Simulation summary

wurtzite BeO, under biaxial strain of +0.75% in the (11-20) plane
functional: r²SCAN
relative change in the (11-20) interplanar spacing: -0.326 %

double perovskite Sr2AlTaO6 (Fm-3m, No. 225), -2.4% axial strain in the [001] direction
functional: BEEF-vdW
cell volume per atom: 12.1 A^3/atom

CuIn3Sb2Te2 (P-4m2, No. 115), -2% axial strain in the [100] direction
functional: PET-OMAD-S (machine-learned potential)
remark: without LO-TO splitting
highest phonon wavenumber at q = 0 (without LO–TO splitting): 185 cm-1

NaLiCdSnS3Se (P1, No. 1)
functional: r²SCAN
ΔHf: -0.95 eV atom⁻¹